Q: What does GGA-PBEsol give for the vacancy–Cu complex (V_Ag–Cu_Ag) in 3C-Ag (in the lowest form on its migration path) (remark: a rival form or path lies close; this method missed its lab check)?
A: The relaxation volume is -10.1 Å³.

Q: What does PBE0-D3(BJ)/SMD//B3LYP-D4 give for the aqueous cleavage of the Si-Ge bond of SiH(GeH3)(SiH3)-GeH3 (a cluster model of SiGe) by F⁻ (3 further explicit waters, etchant at 1 mol/L, associative path) (remark: this method missed its lab check; no saddle was found, so a constrained structure stands in for it)?
A: The Gibbs energy of the second transition state relative to the separated reactants (Si-Ge breaks, 25 °C) is 90.8 kJ/mol.